## parallel-stacked bilayer GaS halfway between the AbbA BccB and AbbA CaaC stackings, layers pressed together at 1 GPa, registry given from bottom to top, anions as capital letters
r2SCAN+rVV10 results
remark: not checked against measurements
energy (enthalpy) referenced to the AbbA BccB stacking: 20.61 meV per unit cell
perpendicular distance between facing atomic planes of neighbouring layers: 3.133 Å